amorphous In-Zn-O with In:Zn = 1:5, O atom (bonded to 4 Zn; 3.77 Å from the defect) at interstitial H (charge -1; as a hydroxyl; nearest metals Zn at 2.4 Å, Zn at 2.4 Å, In at 2.6 Å, Zn at 2.7 Å and In at 2.9 Å) by LAK on r²SCAN geometries (remark: such values missed their lab check; a learned potential made the glass; it may ionize in a larger cell; metals trap two of the electrons, and in HSE06 such forms are almost never as stable as charge +1) => quadrupole coupling C_Q of ¹⁷O 1.16 MHz
reaction Ti(CH3)2Cp2* → Ti(CH3)Cp2* + CH3* on Si/Ti-terminated C54-TiSi2(131) (axes a < b < c) by harmonic transition-state theory on RPBE//rev-vdW-DF2 (remark: an adsorbate's ring lies on the surface, and has nearly left its metal; the barrier may be too low, as DFT didn't follow the whole path) => log10 of the backward rate constant in s⁻¹ (300 °C, per site at unit coverages) 9.6